single O-for-Si substitution in the terminating Co/Si plane of CoSi2(110), structural relaxation displaces oxygen from the site; rev-vdW-DF2 (remark: this method missed its lab check on pure metals; metastable, as the impurity lies lower away from the site); substitutional formation energy E_f (μ_O from gaseous H2O minus H2, μ_Si from bulk solid Si) 1.27 eV; energy of segregation from the corresponding site 3.8 Å deep to this site (negative if favorable) -1.49 eV
Ta in place of one Si atom 4.5 Å below the Si-terminated hexagonal MoSi2(10-11) surface; BEEF-vdW on rescaled rev-vdW-DF2 geometries (remark: the same calculation in rev-vdW-DF2 missed its lab check on pure metals); reaction energy ΔE for host + Ta(s) → Ta-substituted host + Si(s) 1.74 eV
phosphorus substituting for a single nickel atom 0.7 Å beneath the nickel-terminated (100) surface of delta-Ni2Si, axes chosen so that b < a < c; rev-vdW-DF2 (remark: this method missed its lab check on pure metals; the clean slab may be magnetic); E_sub (P from PH3(g) − 3/2 H2(g), Ni to FM bulk Ni) -0.04 eV
Sb_Ir in the outermost atomic layer of Ir(100); r²SCAN+rVV10 on rescaled rev-vdW-DF2 geometries (remark: the same calculation in rev-vdW-DF2 missed its lab check on pure metals; the real surface reconstructs, unlike this one); reaction energy of Sb-for-Ir substitution by SbH3 gas, with 3/2 H2(g) and solid Ir as by-products -3.19 eV; energy of segregation from the corresponding site 3.8 Å deep to this site (negative if favorable) -3.02 eV
As in place of one Si atom 3.1 Å below the Si-terminated PtSi(011) surface, axes b < a < c; rev-vdW-DF2 (remark: this method missed its lab check on pure metals); reaction energy of As-for-Si substitution by AsH3 gas, with 3/2 H2(g) and solid Si as by-products 0.45 eV; energy of segregation from the corresponding site 5.1 Å deep to this site (negative if favorable) 0.12 eV
substitutional Ge at the Al site 2.2 Å below the Al/Rh-terminated RhAl(110) surface; r²SCAN+rVV10 on rescaled rev-vdW-DF2 geometries (remark: the same calculation in rev-vdW-DF2 missed its lab check on pure metals); reaction energy ΔE for host + Ge(s) → Ge-substituted host + Al(s) 1.35 eV; energy of segregation from the corresponding site 4.3 Å deep to this site (negative if favorable) -0.30 eV
substitutional Nb on one Si site 3.1 Å below the Si-terminated C54-TiSi2(111) surface, lattice constants ordered a < b < c; BEEF-vdW on rescaled rev-vdW-DF2 geometries (remark: the same calculation in rev-vdW-DF2 missed its lab check on pure metals; the clean surface is partly reconstructed); reaction energy ΔE for host + Nb(s) → Nb-substituted host + Si(s) 0.90 eV; energy of segregation from the corresponding site 4.4 Å deep to this site (negative if favorable) -0.57 eV
B in place of one Rh atom in the top plane of the Rh(110) surface, B relaxes off the site; BEEF-vdW on rescaled rev-vdW-DF2 geometries (remark: the same calculation in rev-vdW-DF2 missed its lab check on pure metals); reaction energy of B-for-Rh substitution by BH3 gas, with 3/2 H2(g) and solid Rh as by-products -1.21 eV; energy of segregation from the corresponding site 5.2 Å deep to this site (negative if favorable) -1.26 eV
C in place of one Co atom 0.1 Å below the Co/Si-terminated CoSi(100) surface, C relaxes off the site; RPBE on rescaled rev-vdW-DF2 geometries (remark: the same calculation in rev-vdW-DF2 missed its lab check on pure metals; the clean slab may be magnetic); formation energy of substitutional C from gaseous CH4, yielding 2 H2(g) and ferromagnetic bulk Co 3.83 eV
substitutional Cu at the Ir site 2.3 Å below the Al/Ir-terminated IrAl(110) surface; BEEF-vdW on rescaled rev-vdW-DF2 geometries (remark: the same calculation in rev-vdW-DF2 missed its lab check on pure metals); reaction energy ΔE for host + Cu(s) → Cu-substituted host + Ir(s) 1.16 eV; energy of segregation from the corresponding site 4.4 Å deep to this site (negative if favorable) -0.39 eV
Ta in place of one Al atom 4.9 Å below the Al/Sc-terminated Al3Sc(111) surface; BEEF-vdW on rescaled rev-vdW-DF2 geometries (remark: the same calculation in rev-vdW-DF2 missed its lab check on pure metals); reaction energy ΔE for host + Ta(s) → Ta-substituted host + Al(s) 1.38 eV
Al-terminated Al3Ta(110) slab with one B atom substituted for Al in its uppermost atomic plane; r²SCAN+rVV10 on rescaled rev-vdW-DF2 geometries (remark: the same calculation in rev-vdW-DF2 missed its lab check on pure metals); reaction energy of B-for-Al substitution by BH3 gas, with 3/2 H2(g) and solid Al as by-products 0.43 eV; energy of segregation from the corresponding site 5.3 Å deep to this site (negative if favorable) -0.92 eV
single Cl dopant replacing a host atom 3.7 Å under the Cu(110) surface; BEEF-vdW on rescaled rev-vdW-DF2 geometries (remark: the same calculation in rev-vdW-DF2 missed its lab check on pure metals); substitutional formation energy E_f (μ_Cl from gaseous HCl minus 1/2 H2, μ_Cu from bulk solid Cu) 2.21 eV
substitutional S at the Ni site 1.7 Å below the Ni/Si-terminated NiSi(111) surface, lattice parameters b < a < c, S moves off the lattice site on relaxation; rev-vdW-DF2 (remark: this method missed its lab check on pure metals; a host atom moved far off its site; metastable, as the impurity lies lower away from the site); formation energy of substitutional S from gaseous H2S, yielding H2 gas and ferromagnetic bulk Ni 1.36 eV; energy of segregation from the corresponding site 4.0 Å deep to this site (negative if favorable) -1.44 eV
In substituting for one Al atom at a depth of 2.8 Å in Al-terminated RuAl(100); RPBE on rescaled rev-vdW-DF2 geometries (remark: the same calculation in rev-vdW-DF2 missed its lab check on pure metals); reaction energy of In-for-Al substitution by InH3 gas, with 3/2 H2(g) and solid Al as by-products 0.34 eV; energy of segregation from the corresponding site 5.8 Å deep to this site (negative if favorable) -0.10 eV
Ta in place of one Si atom in the top plane of the Si-terminated IrSi(011) surface, axes b < a < c; BEEF-vdW on rescaled rev-vdW-DF2 geometries (remark: the same calculation in rev-vdW-DF2 missed its lab check on pure metals); reaction energy ΔE for host + Ta(s) → Ta-substituted host + Si(s) 1.43 eV
C in place of one Si atom 0.7 Å below the Si/Ti-terminated TiSi(210) surface, axes b < c < a; r²SCAN+rVV10 on rescaled rev-vdW-DF2 geometries (remark: the same calculation in rev-vdW-DF2 missed its lab check on pure metals); formation energy of substitutional C at the Si site with respect to CH4(g) − 2 H2(g) and Si(s) 3.39 eV; energy of segregation from the corresponding site 5.0 Å deep to this site (negative if favorable) 0.24 eV
Al_Pd in the outermost atomic layer of Pd(100); r²SCAN+rVV10 on rescaled rev-vdW-DF2 geometries (remark: the same calculation in rev-vdW-DF2 missed its lab check on pure metals); reaction energy ΔE for host + Al(s) → Al-substituted host + Pd(s) -2.52 eV; energy of segregation from the corresponding site 3.9 Å deep to this site (negative if favorable) 0.38 eV
Hf substituted at the Ta position in non-crystalline Ta2N, site-averaged; DFT-r2SCAN (remark: not checked against measurements; a learned potential made the glass); substitution energy with bulk Hf and bulk Ta as reference states -0.57 eV
Ti substituting for one Al atom in the top layer of Al/Ni-terminated NiAl(110); rev-vdW-DF2 (remark: this method missed its lab check on pure metals); reaction energy ΔE for host + Ti(s) → Ti-substituted host + Al(s) 0.53 eV; energy of segregation from the corresponding site 4.2 Å deep to this site (negative if favorable) 0.13 eV
Si-terminated NbSi2(10-12) slab with one Sn atom substituted for Si in its uppermost atomic plane; rev-vdW-DF2 (remark: this method missed its lab check on pure metals); energy to substitute tin for silicon, with solid α-tin and solid silicon as reservoirs -0.14 eV; energy of segregation from the corresponding site 4.1 Å deep to this site (negative if favorable) -1.59 eV
single Cl dopant replacing a host atom 2.1 Å under the Mo(110) surface; RPBE on rescaled rev-vdW-DF2 geometries (remark: the same calculation in rev-vdW-DF2 missed its lab check on pure metals); substitutional formation energy E_f (μ_Cl from gaseous HCl minus 1/2 H2, μ_Mo from bulk solid Mo) 4.29 eV; energy of segregation from the corresponding site 4.4 Å deep to this site (negative if favorable) 0.05 eV
O_Ti in the outermost atomic layer of Ti(0001), structural relaxation displaces oxygen from the site; r²SCAN+rVV10 on rescaled rev-vdW-DF2 geometries (remark: the same calculation in rev-vdW-DF2 missed its lab check on pure metals; magnetic, but relaxed without spin; metastable, as the impurity lies lower away from the site); substitutional formation energy E_f (μ_O from gaseous H2O minus H2, μ_Ti from bulk solid Ti) -2.68 eV; energy of segregation from the corresponding site 4.5 Å deep to this site (negative if favorable) -1.27 eV
one F dopant at a first-layer Ru lattice site of the Ru(0001) slab, F shifts off the site during geometry optimization; r²SCAN+rVV10 on rescaled rev-vdW-DF2 geometries (remark: the same calculation in rev-vdW-DF2 missed its lab check on pure metals); substitutional formation energy E_f (μ_F from gaseous HF minus 1/2 H2, μ_Ru from bulk solid Ru) 0.68 eV; energy of segregation from the corresponding site 4.2 Å deep to this site (negative if favorable) -3.63 eV
Cu_Al in the outermost atomic layer of Al(111); r²SCAN+rVV10 on rescaled rev-vdW-DF2 geometries (remark: the same calculation in rev-vdW-DF2 missed its lab check on pure metals); reaction energy ΔE for host + Cu(s) → Cu-substituted host + Al(s) 0.01 eV; energy of segregation from the corresponding site 4.7 Å deep to this site (negative if favorable) 0.02 eV
Cl substituting for one Si atom at a depth of 3.0 Å in Si-terminated NiSi2(111); RPBE on rescaled rev-vdW-DF2 geometries (remark: the same calculation in rev-vdW-DF2 missed its lab check on pure metals); substitutional formation energy E_f (μ_Cl from gaseous HCl minus 1/2 H2, μ_Si from bulk solid Si) 3.34 eV; energy of segregation from the corresponding site 4.6 Å deep to this site (negative if favorable) -0.12 eV
Ag in place of one Cu atom 1.0 Å below the Al-terminated θ-CuAl2(001) surface; RPBE on rescaled rev-vdW-DF2 geometries (remark: the same calculation in rev-vdW-DF2 missed its lab check on pure metals); reaction energy ΔE for host + Ag(s) → Ag-substituted host + Cu(s) 0.44 eV; energy of segregation from the corresponding site 3.5 Å deep to this site (negative if favorable) -0.37 eV
O substituting for one Sc atom at a depth of 2.6 Å in Sc-terminated ScSi(010), axes c < a < b, O relaxes off the site; RPBE on rescaled rev-vdW-DF2 geometries (remark: the same calculation in rev-vdW-DF2 missed its lab check on pure metals); substitutional formation energy E_f (μ_O from gaseous H2O minus H2, μ_Sc from bulk solid Sc) 2.35 eV; energy of segregation from the corresponding site 4.8 Å deep to this site (negative if favorable) -0.18 eV
single W dopant replacing a host atom 4.6 Å under the Pt(111) surface; RPBE on rescaled rev-vdW-DF2 geometries (remark: the same calculation in rev-vdW-DF2 missed its lab check on pure metals; run without spin, though it may be magnetic); reaction energy ΔE for host + W(s) → W-substituted host + Pt(s) -1.86 eV
Ir on Ru's site in amorphous Ru50Ti50, mean over sites; PBEsol on r²SCAN geometries (remark: not checked against measurements; a learned potential made the glass); substitution energy with bulk Ir and bulk Ru as reference states -0.63 eV
In_W in the outermost atomic layer of W(100); rev-vdW-DF2 (remark: this method missed its lab check on pure metals); reaction energy of In-for-W substitution by InH3 gas, with 3/2 H2(g) and solid W as by-products -3.61 eV; energy of segregation from the corresponding site 4.6 Å deep to this site (negative if favorable) -3.76 eV
In in place of one Co atom 1.9 Å below the ferromagnetic Co(0001) surface; RPBE on rescaled rev-vdW-DF2 geometries (remark: the same calculation in rev-vdW-DF2 missed its lab check on pure metals); E_sub (In from InH3(g) − 3/2 H2(g), Co to FM bulk Co) -0.34 eV; energy of segregation from the corresponding site 4.0 Å deep to this site (negative if favorable) 0.18 eV